tetragonal B$_{2}$GaN$_{2}$P [I$\bar{4}$m2] (-1.5% biaxial strain in the (110) plane, other dimensions held) was studied in DFT-HSE06, where its calculated min. direct gap equals 1.910 eV.

tetragonal Cd$_{4}$MgSe$_{5}$ [I$\bar{4}$m2] (on the lattice of MgCd4S5) was studied in N12-SX, where its calculated min. direct gap equals 2.257 eV.

cubic NaRbTe [F$\bar{4}$3m] was studied in DFT-PBEsol, where its calculated min. direct gap equals 1.951 eV.

tetragonal O$_{8}$Si$_{3}$Sn [P$\bar{4}$] was studied in HISS, where its calculated min. direct gap equals 6.941 eV.

monoclinic GaO$_{4}$Ta [C2/m] was studied in rVV10, where its calculated min. direct gap equals 4.474 eV.

trigonal Ga$_{2}$InLuN$_{4}$ [P3m1] was studied in DD-PBE0, where its calculated min. direct gap equals 1.993 eV.

trigonal GaInTe$_{2}$ [P3m1] (+2.4% biaxial strain in the (0001) plane, other dimensions held) was studied in HSE06+D3(BJ), where its calculated min. direct gap equals 0.496 eV, its ΔE vs. the undeformed cell equals 9.895 meV per atom and its average in-plane stress (tensile positive) equals 2.023 GPa.

Within DFT-HSE06, Al2NP [Pmc21] (-2% biaxial strain in the (010) plane) is found to have a calculated min. direct gap of 1.452 eV.